Computed values

Crystal; Symmetry; System; Functional; Remark; Isotropic hyperfine coupling constant of ¹⁷⁷Hf [MHz]; ¹⁷⁷Hf anisotropic hyperfine parameter b (A∥ = a + 2b) [MHz]
HfO2; Pca21; complex formed by F replacing O and Ti replacing Hf, charge 0, spin 1/2, on the O site with 3 Hf at a mean 2.10 Å, about C1 symmetry, nucleus: Hf with 7 O at 2.04 to 2.23 Å, 3.33 Å from the atom with the most spin; PBEsol on HSE06 geometries; "hardly checked against measurements for such a metal; the electron may be partly the host's own; the isotropic part lacks core polarization"; 14.1; -0.28
HfZrO4; Pc; complex formed by Al replacing Hf and Ta replacing Hf, polar orthorhombic phase, Hf and Zr in alternate (001) planes, charge +1, spin 1/2, about C1 symmetry, nucleus: Hf with 7 O at 2.02 to 2.47 Å, 2.47 Å from the atom with the most spin; PBEsol on HSE06 geometries; the isotropic part lacks core polarization; -8.41; 0.38
zircon-type HfSiO4; -; complex formed by Al replacing Si and a vacancy on the O sublattice, charge 0, spin 1/2, about Cs symmetry, nucleus: Hf with 7 O at 2.06 to 2.21 Å, 3.05 Å from the atom with the most spin; DFT-HSE06; the isotropic part lacks core polarization; 10.5; 4.46
wurtzite AlN; P63mc; complex formed by Hf replacing Al and Sc replacing Al, charge 0, spin 1/2, about C1 symmetry, nucleus: Hf with 4 N at 2.02 to 2.09 Å, part of the defect, 3.02 Å from the atom with the most spin; DFT-HSE06; "hardly checked against measurements for such a metal; the isotropic part lacks core polarization"; 74.0; 24.5
hexagonal La2O3; -; complex formed by Hf replacing La and a native O interstitial, charge 0, spin 1/2, about Cs symmetry, nucleus: Hf with 5 O at 2.00 to 2.11 Å, part of the defect, 3.32 Å from the atom with the most spin; DD-PBE0 on HSE06 geometries; "this charge is never the stable one; the isotropic part lacks core polarization"; -8.39; 1.87